Formula & Space group & Method & Result \\
\hline
ScAlN2 & Cm & PBEsol & mass density 3.432 g/cm³; mean nearest-neighbour (NN) spacing 1.937 Å; lattice parameter a 11.59 Å; b 3.314 Å; lattice parameter c 7.675 Å; conventional unit cell angle β 100.0 ° \\
ordered Mg$_{0.5}$Zn$_{0.5}$Al$_{2}$O$_{4}$ & F$\bar{4}$3m & PBEsol & mass density 4.067 g/cm³; mean nearest-neighbour (NN) spacing 1.923 Å; lattice parameter a 8.102 Å; mean distance d$_{avg}$ of the 6 nearest atoms from the Al site 1.920 Å \\